First-principles data

ferroelectric orthorhombic HfO2, W_Hf, net spin 1 μB at charge -3 and 0 μB at charge -4 by HISS -> offset ΔQ of the potential energy curve minima for charge states -3 and -4 7.69 amu^½ Å, ΔR_max between charge states -3 and -4 0.47 angstrom
4H-SiC (P63mc, No. 186), nearest-neighbor Ti_Si–Be_Si pair, on the hexagonal site of Si and the quasi-cubic site of Si, net spin 1 μB at charge -1 and 0 μB at charge -2 by DD-r2SCAN -> offset ΔQ of the potential energy curve minima for charge states -1 and -2 1.19 amu^½ Å, ΔR_max between charge states -1 and -2 0.25 angstrom